First-principles data

r2SCAN gives a (110) slab of Hf₂ZnIn in P4/mmm (film thickness 10.7 Å) an average nearest-neighbor distance ⟨dNN⟩ of 2.915 Å, a film thickness measured between the outermost atomic centers of 9.077 Å and a shortest interatomic distance of 2.846 Å.

rev-vdW-DF2 gives a neutral O vacancy (site 3 of 3) in AgInSe2O8 in C2/m (36-atom cell, from the pure elements) (remark: doubtful: it includes the strain energy of another functional's geometry) a defect formation enthalpy ΔHf of 1.08 eV.

PBEsol gives VMn₂Al₅ in I4/mmm a cell parameter a of 3.814 Å, a lattice parameter c of 14.96 Å, a mass density of 4.513 g cm⁻³, an average nearest-neighbor distance ⟨dNN⟩ of 2.570 Å and a shortest interatomic distance of 2.528 Å.

LDA predicts that chalcopyrite CuAlTe₂ has a calculated energy gap of 1.21 eV. In the lab, CuAlTe2 (I-42d) shows a band gap of 2.06 eV (chalcopyrite, 300 K).

PBEsol+DMFT predicts that Mg₆Nb₄O₁₅F in Cm has a largest paramagnetic-state d-shell local moment at long times of 0.885 Bohr magnetons and a largest unscreened (instantaneous) d-shell local moment of 1.503 Bohr magnetons.

HSE06 gives a (11-20) slab of CsPbTlBr₆ in P312 (film thickness 11.3 Å) a calculated lowest direct bandgap of 2.586 eV.

r2SCAN gives the (101) surface of CoPt5 in P4/mmm (10.6 Å film) a total magnetic moment per atom of 0.59 μ_B/atom.

SG4 gives an arsenic substitutional on antimony (As_{Sb}) (5-fold site) in Sr₂Rh₄BiSb₃ in C222 (1 in every 9 substituted) (remark: doubtful: it includes the strain energy of another functional's geometry) a ΔE_sub of -0.03 eV.

EV93 gives a bismuth substitutional on sulfur (Bi_{S}) (site 1 of 4) in RbSbS₂ in P-1 (1 in every 16 substituted) (remark: doubtful) a calculated largest energy gap near the Fermi level of 0.776 eV.

r2SCAN+SOC gives a (10-10) slab of MgLaPd₂Ge₂ in P-3m1 (film thickness 3.7 Å) a density of states within about 0.2 eV of the Fermi energy of 0.572 states/eV per atom.

PBEsol predicts that a (10-10) slab of Au₃Ag₃Al₂ in P-62m (film thickness 6.3 Å) has a γ_surf of 1.22 J m-2.

MS0 predicts that ordered TiPtGe₀.₆Si₀.₄ in R3m has a calculated largest energy gap near the Fermi level of 1.214 eV and a calculated gap between the highest occupied and lowest unoccupied levels of 1.214 eV.

SCAN+rVV10 gives IrPtSn4 in P4/mmm (remark: doubtful: it includes the strain energy of another functional's geometry) a heat of formation of -0.47 eV atom⁻¹.

PBEsol predicts that TlIn₃Cu₂Cl₄Br₄ in Amm2 has an atomic volume of 25.0 A^3/atom.

vdW-DF3-opt2 gives Hf2ZrNbS8 in Pm (remark: doubtful: it includes the strain energy of another functional's geometry) a heat of formation of -1.57 eV atom⁻¹.

r2SCAN+SOC predicts that a sulfur substitutional on arsenic (S_{As}) (site 2 of 2) in In₈N₃As₅ in I-4m2 (1 in every 10 substituted) has a density of states within about 0.4 eV of the Fermi energy of 0.088 states/eV per atom.

LAK predicts that NaLi2BiBr6 in R3 has a calculated largest energy gap near the Fermi level of 3.884 eV and a calculated gap between the highest occupied and lowest unoccupied levels of 3.884 eV.

r2SCAN predicts that a copper substitutional on platinum (Cu_{Pt}) in ZrCoPt₂ in P4/mmm (1 in every 16 substituted) has a density of states within about 0.4 eV of the Fermi energy of 0.382 states/eV per atom, a spin polarisation in the vicinity of the Fermi level of -60.00 %, a net spin magnetization integrated over the cell of 6.316 Bohr magnetons and a highest spin moment of any atom of 1.244 Bohr magnetons.

HISS predicts that Mn substituting for Ti (next to 6 Ge) in Ti3SiGe2 in P63/mmc (1 in 18) has a density of states within about 0.4 eV of the Fermi energy of 0.231 states/eV per atom, a spin polarisation in the vicinity of the Fermi level of 8.57 %, a net spin magnetization integrated over the cell of 2.862 Bohr magnetons and a highest spin moment of any atom of 3.958 Bohr magnetons.

r2SCAN predicts that a (010) slab of CdSbO₂Cl in P2₁/m (film thickness 6.0 Å) has a conduction band minimum below the vacuum level of 3.11 eV.

r2SCAN+SOC predicts that an aluminum substitutional on tin (Al_{Sn}) (next to 6 In and 6 Sn) in In₇Sn₅ in Pmm2 (x_Al = 20%) (remark: doubtful) has a density of states within about 0.4 eV of the Fermi energy of 0.434 states/eV per atom.

r2SCAN gives Ca substituting for Sr (site 1 of 2) in Sr2Cu in Pnma (1 in 16) a cell parameter a of 6.863 Å, a lattice constant b of 4.312 Å, a lattice parameter c of 15.52 Å, an average distance from the impurity site to the 3 nearest atoms of 3.059 Å and a ΔV_atom/V_atom of -1.595 %.

HLE17 predicts that a (100) thin film of FePt₂Ni (around 9 Å in thickness) has a total magnetic moment per atom of 1.15 μ_B/atom.

OFR2 predicts that ordered Ge₀.₅Si₄.₅C in Pmm2 has a density of states within about 0.4 eV of the Fermi energy of 0.053 states/eV per atom.